First-principles data

When an atomically thin sheet of Ta₃TeI₇ (space group P6₃mc) (1 layer) is calculated with rVV10, the theoretical band gap is 0.62 eV.
When the Ir-Pt-Al compound Ir₃PtAl₄ (space group P4/mmm) is calculated with HSE06, the theoretical band gap is 0.00 eV.
We ran HSEsol+SOC on an atomically thin sheet of HBiSe₂O₆ (space group Cc) (3 layers) and found that its theoretical band gap is 3.67 eV.
When the Sr-Al-Sn compound Sr₃Al₂Sn₂ (space group Immm) is calculated with GGA-PBEsol, the theoretical band gap is 0.00 eV.